GLLB-SC gives MgCdZnHgSe4 (Pmm2) (SL with (m, n) = (1, 1)) a direction-averaged hole mass mh (harmonic mean) of 0.307 m_e.
r2SCAN predicts that LiCaCl3 (R3c) has a direction-averaged hole mass mh (harmonic mean) of 1.408 m_e.
PBEsol+D3(BJ) predicts that Rb2K2AgAuP2 (C2) (1 + 1 superlattice) (remark: doubtful) has a direction-averaged hole mass mh (harmonic mean) of 1.868 m_e.
WC predicts that t-LaVO4 (remark: doubtful) has a direction-averaged hole mass mh (harmonic mean) of 3.944 m_e.
PBEsol gives BaZnBiH (P3m1) a direction-averaged hole mass mh (harmonic mean) of 0.073 m_e.
PBEsol gives Cs2BaSrSb2 (Pccm) (SL with (m, n) = (1, 1)) a direction-averaged hole mass mh (harmonic mean) of 1.395 m_e, a Hill shear modulus of 6.21 GPa, an isotropic Young's modulus in the Voigt–Reuss–Hill (VRH) scheme of 16.29 GPa, a Poisson's ratio (Voigt–Reuss–Hill average) of 0.311, an isotropic aggregate VP of 2.318 km s⁻¹ and a transverse wave speed cT in a polycrystalline solid of 1.215 km s⁻¹.
LDA predicts that CaSn2S3 (P-3m1) (remark: doubtful: the gap is so narrow that the bands may be inverted) has a direction-averaged hole mass mh (harmonic mean) of 0.154 m_e.
GLLB-SC gives ZrSnSe4 (I-4) (remark: doubtful) a direction-averaged hole mass mh (harmonic mean) of 0.756 m_e.
r2SCAN predicts that Y2SeSF2 (P2/m) (SL with (m, n) = (1, 1)) (remark: doubtful) has a direction-averaged hole mass mh (harmonic mean) of 1.027 m_e.
TPSS gives Al2SeSBrCl (Pm) (2 + 2 superlattice) a direction-averaged hole mass mh (harmonic mean) of 1.147 m_e and a median optical transition energy of 7.497 eV.
PBEsol gives tetragonal BaO2 (remark: doubtful: two programs disagree under PBEsol) a direction-averaged hole mass mh (harmonic mean) of 2.926 m_e.
r2SCAN+D3(BJ) predicts that BaAlSnH (P3m1) has a direction-averaged hole mass mh (harmonic mean) of 0.229 m_e.
r2SCAN gives YScN2 (P4/mmm) (1 + 1 superlattice) a direction-averaged hole mass mh (harmonic mean) of 0.364 m_e, a Hill shear modulus of 142.6 GPa, an isotropic Young's modulus in the Voigt–Reuss–Hill (VRH) scheme of 340.9 GPa, a Poisson's ratio (Voigt–Reuss–Hill average) of 0.195, an isotropic aggregate VP of 8.589 km s⁻¹ and a transverse wave speed cT in a polycrystalline solid of 5.287 km s⁻¹.
vdW-DF-cx gives RbBaP (F-43m) a direction-averaged hole mass mh (harmonic mean) of 1.157 m_e.
r2SCAN gives Pb2CdHgS3Se (R3m) (SL with (m, n) = (1, 1)) a direction-averaged hole mass mh (harmonic mean) of 0.472 m_e.
PBEsol+D3(BJ) gives La2AgAuO4 (P2) (SL with (m, n) = (2, 2)) a direction-averaged hole mass mh (harmonic mean) of 0.766 m_e.